clean (010) face of orthorhombic NiSi (Pnma, shortest axis b), surface Ni atom (bonded to 6 Si, and to N of the adsorbate; 1.7 Å below the adsorbate-free surface's top heavy atom) beside adsorbed atomic N, adsorbed at an areal density of 0.89/nm² by RPBE ΔSCF on r²SCAN+rVV10 geometries (remark: its lab check passed, but had no case like this; the thin slab distorts; the surface is metastable, as it has a lower form; its calibration, in a metal, may not carry over) → binding energy E<sub>b</sub> of the nickel 2p3/2 level with respect to the Fermi energy after calibration to one experimental line 853.28 eV
clean NiAl(110) slab, surface Ni atom (bonded to 6 Al and 3 Ni, and to Mo of the adsorbate; 0.3 Å below the adsorbate-free surface's top heavy atom) beside intact adsorbed MoF6, adsorbed at an areal density of 1.08/nm² by RPBE ΔSCF on r²SCAN+rVV10 geometries (remark: its lab check passed, but had no case like this; partly dissociated, with a bond stretched by over 18%) → binding energy E<sub>b</sub> of the nickel 2p3/2 level with respect to the Fermi energy after calibration to one experimental line 852.91 eV, Ni 2p3/2 binding energy shift relative to the substrate peak 0.04 eV